First-principles data

1. non-crystalline In–Al–O (24.4 at.% In, 15.6 at.% Al and 60 at.% O): r²SCAN+rVV10 (remark: a learned potential made the glass) material density 5.579 g/cc, modulus of elasticity in tension 116 GPa, mean number of nearest neighbours around a cation 5.17, mean bond distance 2.037 Å, energy of formation -2.34 eV per atom
2. non-crystalline Hf28Si5.3O66.7: r²SCAN+rVV10 (remark: a learned potential made the glass) material density 8.152 g/cc, modulus of elasticity in tension 126 GPa, mean number of nearest neighbours around a cation 5.85, mean bond distance 2.047 Å, energy of formation -3.59 eV per atom
3. a-FeNbSi (atomic ratio Fe:Nb:Si = 68:16:16): r²SCAN (remark: a learned potential made the glass) material density 7.404 g/cc, mean coordination number ⟨r⟩ 12.5, mean bond distance 2.636 Å, energy of formation -0.0332 eV per atom
4. non-crystalline Zr31Ti2.3O66.7: r²SCAN+rVV10 (remark: a learned potential made the glass) material density 5.503 g/cc, modulus of elasticity in tension 143 GPa, mean number of nearest neighbours around a cation 6.62, mean bond distance 2.126 Å, energy of formation -3.64 eV per atom
5. non-crystalline Al–Hf–Ti–O (17.4 at.% Al, 13.4 at.% Hf, 5.4 at.% Ti and 63.8 at.% O): r²SCAN+rVV10 (remark: a learned potential made the glass) material density 6.134 g/cc, modulus of elasticity in tension 161 GPa, mean number of nearest neighbours around a cation 5.55, mean bond distance 1.968 Å, energy of formation -3.43 eV per atom
6. non-crystalline Y–Hf–Zr–Si–O (20.2 at.% Y, 7.3 at.% Hf, 7.3 at.% Zr, 1.8 at.% Si and 63.3 at.% O): r²SCAN+rVV10 (remark: a learned potential made the glass) material density 5.974 g/cc, modulus of elasticity in tension 117 GPa, mean number of nearest neighbours around a cation 6.22, mean bond distance 2.199 Å, energy of formation -3.75 eV per atom
7. non-crystalline Si–B–O–N (28.4 at.% Si, 6.7 at.% B, 61 at.% O and 3.9 at.% N): r²SCAN+rVV10 (remark: a learned potential made the glass) material density 2.218 g/cc, modulus of elasticity in tension 60.8 GPa, mean number of nearest neighbours around a cation 3.78, mean bond distance 1.591 Å, energy of formation -2.73 eV per atom
8. non-crystalline SiTe (atomic ratio Si:Te = 49:51): r²SCAN+rVV10 (remark: a learned potential made the glass) material density 4.076 g/cc, modulus of elasticity in tension 26.8 GPa, mean coordination number ⟨r⟩ 2.99, energy of formation 0.0512 eV per atom